Calculated properties

- hexagonal TiAu<sub>3</sub>Al<sub>2</sub> intermetallic (space group P6<sub>3</sub>/mmc): DFT-r2SCAN calculated E<sub>g</sub> 0.00 eV
- triclinic C<sub>12</sub>H<sub>7</sub>F<sub>4</sub>I<sub>2</sub>NO (space group P-1): DFT-HSE06 calculated E<sub>g</sub> 4.03 eV
- Au6Zn2In (space group C2/m): DFT-r2SCAN calculated E<sub>g</sub> 0.00 eV
- rhombohedral Cs<sub>5</sub>InPb<sub>8</sub> intermetallic (space group R-3m): DFT-r2SCAN calculated E<sub>g</sub> 0.76 eV